r²SCANh predicts that Li4TeO5 (space group P-1, No. 2) has a static dielectric constant of 16.6. In experiments on MgS (rock salt, Fm-3m), the static permittivity is 11. r2SCAN meta-GGA gives wurtzite MgS (space group P6_3mc, No. 186) a static dielectric constant of 6.3.